Calculations on CeLa2Tl3S6 (C2/m) with r2SCAN+rVV10 yield a magnetic moment of 0.08 μ_B/atom. With r2SCAN, we obtain for RhNiFe (Imm2) a number of electrons in occupied 3d states per Fe atom of 6.5, a centroid of the occupied Fe 3d PDOS (EF = 0) of -3.70 eV, a number of electrons in occupied 3d states per Ni atom of 8.7, a centroid of the occupied Ni 3d PDOS (EF = 0) of -2.48 eV, a number of electrons in occupied 4d states per Rh atom of 8.4 and a centroid of the occupied Rh 4d PDOS (EF = 0) of -2.89 eV. With r2SCAN, we obtain for Mg3NiRh2In3 (P-62m) a formation enthalpy of -0.34 eV atom⁻¹. Calculations on MnCsIO6 (P312) with r2SCAN yield a mean atomic spin moment of manganese including its induced spin density of 3 μ_B. With r2SCAN+rVV10, we obtain for C14H13NO (Pc) a number of electrons in occupied 2p states per C atom of 2.8, an occupied C 2p band center relative to the valence band maximum of -5.29 eV, a number of electrons in occupied 1s states per H atom of 0.6, an occupied H 1s band center relative to the valence band maximum of -6.66 eV, a number of electrons in occupied 2p states per O atom of 4.7 and an occupied O 2p band center relative to the valence band maximum of -5.83 eV. Calculations on Hf3Te2 (I4/mmm) with r2SCAN+rVV10 yield a reflectance at 450 nm of 39 %, a reflectance at 550 nm of 37 %, a reflectance at 633 nm of 36 % and a reflectance at 650 nm of 37 %. Calculations on Ga4Co2Hf3 (P-6) with r2SCAN yield a log-log slope of magnetic moment versus volume of 2.87 and a bulk modulus (K) of 148 GPa. With r2SCAN+U+rVV10, we obtain for VSn2KBr8 (P-1) an EFG tensor eigenvalue Vzz for V of -6.39 ×10²¹ V/m², an asymmetry parameter η of the V EFG tensor of 0.21, a V quadrupolar coupling constant CQ (absolute value) of 8.04 MHz and a highest zero-field quadrupole resonance frequency of the V nuclei of 1.71 MHz.